formula	space group	theory	remark	average electron effective mass [m0]
GaBr2I	P63/mmc	HISS	-	0.61
SnSr₂F₈	C2/m	MS-B86bl	-	0.85
SnTiSe₄	P222₁	DFT (PBEsol)	-	0.38
Ca₆SeS₄	C2/m	DFT (r2SCAN)	doubtful	0.61
SrSiAs₂	I4̄2d	HLE16	-	0.49
Ga₂SeSTe	Cc	DFT (PBEsol)	-	0.35
PbAl2S4	I422	HISS	-	0.29
Al₇P₂As₃Sb₂	R3m	TASK	-	0.34
Zn5S2SeTe2	Cm	r²SCAN+rVV10	-	0.14
Cd₃MgSeS₃	R3m	DFT (PBEsol)	-	0.14
W3MoO8	Pmm2	rVV10	-	0.67
hafnium germanate	Pmmm	DFT (r2SCAN)	-	0.30
KCdSbCl6	P312	optPBE-vdW	doubtful	1.13
CdZn₂BeTe₄	P4̄2m	DFT (PBEsol)	-	0.13
CdMg₂CaO₄	Cmmm	DFT (PBEsol)	-	0.29
ordered Sn₀.₅Si₀.₅O₂	C222₁	SCAN	-	0.53